Simulation summary

When tetragonal Ga2RhTa (P4/mmm) is calculated with r²SCAN, the formation energy per atom is -0.44 eV per atom.

When monoclinic GaSc4TeSe2 (P2/m) is calculated with r²SCAN, the Te 5s electron count per atom (filled states) is 1.7, the DOS-weighted average of E − EF over occupied Te 5s states is -12.72 eV, the Te 5p electron count per atom (filled states) is 4.6, the DOS-weighted average of E − EF over occupied Te 5p states is -4.29 eV, the Se 4p electron count per atom (filled states) is 4.8 and the DOS-weighted average of E − EF over occupied Se 4p states is -4.76 eV.

When rhombohedral Sr2TlLiBr6 (R3) is calculated with r²SCAN+rVV10, the electron density-of-states effective mass is 0.99 m₀, the electron effective density of states (Nc) at 300 K is 2.5e+19 cm⁻³, the CB1–CB2 separation is 0.83 eV, the hole effective mass is 5.7 m₀, the effective hole mass for density of states calculations is 9.5 m₀ and the valence-band effective DOS at 300 K is 7.4e+20 cm⁻³.

We ran HSE06 on monoclinic AlBa2SbAs (P2_1/m) and found that its calculated band gap is 0.00 eV.